formula	space group	system	experimental value	functional	remark	work function [eV]
CoZnTe2	P-3m1	(10-10) surface, 7.3 Å film	-	GGA-PBEsol	-	4.64
MnRuP2(0 1 0)	No. 26	t_film = 6.1 Å	-	r²SCAN+rVV10	doubtful	4.30
AgIn	-	(100)-cut slab, about 7 Å thick, orientation given in the ordered crystal's axes, with gallium in place of the outermost indium	-	DFT-LDA	-	4.51
ThCu2Ge2	-	(100)-cut slab, about 8 Å thick, orientation given in the ordered crystal's axes, with gold in place of the outermost copper	-	GGA-PBEsol	-	4.53
NiAsSe(0 0 1)	No. 198	t_film = 8.8 Å	-	GGA-PBE	-	4.80
PdAuSn8(0 1 0)	No. 21	t_film = 5.9 Å	-	GGA-PBE	doubtful: the k-mesh, or the interpolation on it, may be too coarse	4.13
Ru2Ni(11-20)	No. 164	t_film = 6.6 Å	-	AM05	-	4.13
C49-titanium disilicide(1 0 0)	-	t_film = 3.5 Å	TiSi2 (Fddd): work function 3.95 eV	DFT-LDA	-	4.57
PtPdGeSi(0 1 0)	No. 26	t_film = 18.5 Å	-	GGA-PBE	-	4.67
PdNiAgIn2(11-20)	No. 156	t_film = 4.4 Å	-	PW91	-	4.14
ordered Pt2Ge0.5Si0.5(0 1 0)	No. 12	t_film = 8.0 Å	-	PBE+rVV10L	-	5.10
CoNiSi4	Pmmn	(100) surface, 7.5 Å film	-	GGA-PBE	-	4.98
ThCr2Si2-type BaRh2As2(1 0 1)	-	t_film = 3.8 Å	-	r²SCAN	-	4.31
Rh2CdSn(1 1 0)	No. 225	t_film = 4.5 Å	-	GGA-PBEsol	-	4.61
NiAg3(1 1 0)	No. 123	t_film = 4.0 Å	-	GGA-PBE	-	4.73
ReSTe	F-43m	(001) surface, 5.0 Å film	-	GGA-PBEsol	-	4.80